First-principles data

Formula; Symmetry; System; Method; Remark; Result
orthorhombic TaRuTe4; Pmn21; r2SCAN-relaxed structure, a < b < c; LAK + Boltzmann transport with a constant mean free path; "the same calculation in r2SCAN missed its lab check; without dispersion, so weakly bound layers or chains may lie too far apart; so anisotropic that a polycrystal's value can lie far from the mean"; "Hall carrier concentration n_H at 295 K (from the magnitude of the mean R_H) 0.393 ×10²² cm⁻³; Hall mobility μ_H at 295 K per nanometer of mean free path 3.19 cm²/(V s)"
a shorted capacitor of wurtzite GaN (0001) between Ni(111) electrodes; -; 8 cation planes thick, fcc Ni strained to fit the film, abrupt single-domain model, at the interface that the polarization points away from; r2SCAN+rVV10; not checked against measurements; "number of contacts per unit area between film N and electrode Ni atoms 20.0 per nm²; d_min(N_film–Ni_electrode) 1.92 Å; average N(film)–Ni(electrode) bond length 2.10 Å; number of contacts per unit area between film Ga and electrode Ni atoms 17.1 per nm²; d_min(Ga_film–Ni_electrode) 2.62 Å; average Ga(film)–Ni(electrode) bond length 2.73 Å"
MgCp2 adsorbed on fluorinated monoclinic HfO2(001), with 7.6 bridging F per nm²; -; 0.95 intact molecules per nm²; r2SCAN+rVV10; "partly dissociated, with a bond stretched by over 18%; one of several forms of this termination; the surface is metastable, as it has a lower form"; "surface deformation energy 0.57 eV; deformation energy of the adsorbate 1.48 eV; interaction energy of the deformed adsorbate and surface -3.65 eV; non-local dispersion part of the adsorption energy -0.69 eV"
orthorhombic titanium monosilicide; Pnma; C hopping between interstitial positions, slowest axis ∥ [001]; r2SCAN + harmonic transition-state theory; "not checked against measurements; reaching this path from the most stable site may cost more"; "log10 of the diffusion coefficient in m²/s at 100 °C -30.2; log10 of the diffusion coefficient in m²/s at 400 °C -19.5; log10 of the diffusion coefficient in m²/s at 800 °C -14.5; apparent activation energy of the diffusion coefficient at 400 °C 1.78 eV; log10 of the diffusion pre-exponential factor D_0 (m²/s) at 400 °C -6.2"
gas-phase reaction Hf(CH3O)(MeCp)2(CH3) + SiH3NHSiH3 → Hf(N(SiH3)2)(MeCp)2(CH3) + CH3OH; -; "second reactant: a molecular model of an imide bridge; surface modeled: silicon nitride"; r2SCAN-D4//ωB97X-D3(BJ); not checked against measurements; 298 K reaction enthalpy 49.3 kJ mol⁻¹
gas-phase reaction e + XeF4 → XeF3 + F⁺ + 2e; -; -; B2GP-PLYP-D3(BJ)//ωB97X-D3(BJ); not checked against measurements; 0 K thermochemical limit for the reaction 19.70 eV
NHNH(ads) → 2 NH(ads) on Mo(321); -; -; rev-vdW-DF2; not checked against measurements; ΔE_rxn (species adsorbed separately) -2.38 eV
gas-phase reaction Bi(NMe2)3 + NH3 → Bi(NH2)(NMe2)2 + HNMe2; -; -; ωB97M-V//PBE0-D3(BJ); "not checked against measurements; the barrier from the reactants' complex may be much higher"; "ΔH‡ (298 K), one step, relative to separated reactants 57.3 kJ mol⁻¹; Gibbs free energy of activation at 298 K and 1 bar (one step, relative to separated reactants) 102 kJ mol⁻¹; Gibbs free energy of activation at 500 K and 1 bar (one step, relative to separated reactants) 133 kJ mol⁻¹; Gibbs free energy of activation at 700 K and 1 bar (one step, relative to separated reactants) 162 kJ mol⁻¹"